gaseous Fe(hfac)2(thf)2, from the crystal with space group Pna21, 8 formula units per primitive cell; r²SCAN on an unrelaxed geometry taken from a crystal; energy of the S = 1 state relative to the S = 2 state 113 kJ/mol; energy of the S = 0 state relative to the S = 2 state 140 kJ/mol